Computed values

With DFT-PBEsol, we obtain for Mg4ZnO5 (I4/m, No. 87) (-2% biaxial strain in the (001) plane) a mean electron mass of 0.33 m_e. Calculations on In4GaP5 (R3m, No. 160) with DFT-r2SCAN yield a mean electron mass of 0.11 m_e.